First-principles data

La2 O6 Sc1 Ti1 (P4/mmm) was studied in MACE-MPA-0 (machine-learned potential) (remark: without LO-TO splitting), where its highest optical phonon frequency at Γ equals 673 cm^-1.

Within LDA, Mo1 Te4 Zr1 (P-6m2) ((0001) biaxial strain, ε = +4.5%) is found to have a cell volume per atom of 28.4 Å3/atom.

Within PBE, Ga1 In1 N3 Y1 (P3m1) (using the YScInN3 cell parameters) is found to have a me* of 0.12 m_0.

Within SevenNet-l3i5 (machine-learned potential), ferroselite (FeSe2) (remark: without LO-TO splitting) is found to have a highest optical phonon frequency at Γ of 313 cm^-1.

Hf2Zr2S3Se5 (P3m1) (+1% biaxial strain in the (0001) plane) was studied in r²SCAN, where its me* equals 0.51 m_0.

Within EAM (force field), Ag1 Cu2 Ni1 (R3m) (+2% [0001] uniaxial strain, lateral dimensions fixed) is found to have an energy relative to the unstrained structure of 3.346 meV atom⁻¹ and a uniaxial stress σ (positive in tension) of 3.950 GPa.

Ge7 S2 Se5 (R-3m) was studied in MACE-MPA-0 (machine-learned potential), where its formation enthalpy equals -0.21 eV atom⁻¹.

Nb1 O4 Ru1 (Cmmm) was studied in r2SCAN+D3(BJ), where its density of states within about 0.2 eV of the Fermi energy equals 0.362 states/eV per atom, its DOS spin polarization near EF equals -69.07 % and its maximum site-projected spin moment equals 0.768 μB.